First-principles data

With harmonic transition-state theory on RPBE//rev-vdW-DF2, we obtain for Rh(CH<sub>2</sub>CHCH<sub>2</sub>)<sub>3</sub>* → Rh(CH<sub>2</sub>CHCH<sub>2</sub>)<sub>2</sub>* + CH<sub>2</sub>CHCH<sub>2</sub>* on NH-precovered Rh(111) (3.8 NH/nm²) (1.57 nm² cell) (remark: only an estimate, as no saddle converged; may be too fast, as any rise to the separated fragments isn't counted; the reactant is unbound in this method, so this means little) a log10 of the forward rate constant in s⁻¹ (200 °C) of 7.0, a log10 of the forward rate constant in s⁻¹ (300 °C) of 8.1 and a log10 of the forward rate constant in s⁻¹ (400 °C) of 8.8.
Calculations on the Ir(211) surface step *Ir(acac)2 + *O → *Ir(CH<sub>3</sub>C(O)CC(CH<sub>3</sub>)O)(acac) + *OH (acac: acetylacetonate) with harmonic transition-state theory on RPBE//rev-vdW-DF2 (remark: the barrier may be too low, as DFT didn't follow the whole path; the barrier may be far too high, as the path may not begin at the reactant's lowest pose) yield a log10 of the forward rate constant in s⁻¹ (200 °C, per site at unit coverages) of -9.4, a log10 of the forward rate constant in s⁻¹ (300 °C, per site at unit coverages) of -5.5, a log10 of the forward rate constant in s⁻¹ (400 °C, per site at unit coverages) of -2.8 and a log10 of the backward rate constant in s⁻¹ (300 °C, per site at unit coverages) of -10.3.